Computed values

We ran one-shot HSE06 on r2SCAN+rVV10 orbitals and geometries on a free-standing (100) slab of antipolar orthorhombic (Pbca) Hf<sub>0.5</sub>Zr<sub>0.5</sub>O<sub>2</sub> with 6 cation layers (indices on the 10.0×5.2×5.1 Å cell, Hf/Zr in alternate planes, per face and 27 Å² cell 1 × (3 O swapped for 2 N)) (remark: not checked against measurements; the k-mesh can miss a band edge) and found that its ionisation energy (face with the higher vacuum level) is 7.11 eV, its ionisation energy (face with the lower vacuum level) is 5.76 eV, its electron affinity (face with the higher vacuum level) is 3.76 eV, its electron affinity (face with the lower vacuum level) is 2.41 eV and its theoretical band gap (counting any surface states) is 3.34 eV. When a free-standing (011) film of 8 cation layers cut from monoclinic (P21/c) HfO2 (with 3 × (O added as a peroxide) on each face per 37 Å² cell) is calculated with one-shot HSE06 on r2SCAN+rVV10 orbitals and geometries (remark: not checked against measurements; the k-mesh can miss a band edge), the ionisation energy (mean of both faces) is 8.46 eV, the electron affinity (mean of both faces) is 3.34 eV and the theoretical band gap (counting any surface states) is 5.12 eV.